- Eu3Fe2Rh6B6 [Fmmm]: PBE+U lattice constant a 5.492 Å, lattice constant b 9.894 Å, lattice constant c 16.84 Å
- ordered Hf0.5Zr0.5S2 [P-4m2]: r²SCAN+D3(BJ)+SOC lowest optical phonon at the zone centre (negative if imaginary) -74.52 cm⁻¹
- hexagonal close-packed Y, P = 4.5 GPa: revPBE density of states within about 0.2 eV of the Fermi level 1.840 states/eV per atom
- TaMoS4 [P-6m2], at the lattice parameters of TaMoSe4: r²SCAN+rVV10 density of states within about 0.2 eV of the Fermi level 0.403 states/eV per atom
- Mn2S2Se, ultrathin sheet: PBE (remark: doubtful) net moment 1.60 μB/atom
- Bi2Sb4Te9, ultrathin sheet: PBE ionization energy 5.01 eV
- TiMoTe4 [P-6m2]: PBE (remark: doubtful: it includes the strain energy of another functional's geometry) energy of formation -0.39 eV/atom
- SiGe7 [Amm2], -1% uniaxial strain along [010]: GFN1-xTB (tight binding) volume 23.9 Å³/atom
- NaAuF4 [I4/mcm], +2% equibiaxial strain in (110), other strain components zero: PET-OMat-S (machine-learned potential) energy relative to the unstrained cell 2.661 meV/atom, mean in-plane stress, positive in tension 1.337 GPa
- Sr4Pb3 [I-43d]: HSE06 computed band gap 0.00 eV
- Ga6Se2Te7 [C2/m]: r²SCAN+D3(BJ) density of states within about 0.4 eV of the Fermi level 0.332 states/eV per atom
- GaAl2As3 [Imm2], P = 6 GPa: GLLB-SC hole mass (harmonic mean over directions) 0.252 m_e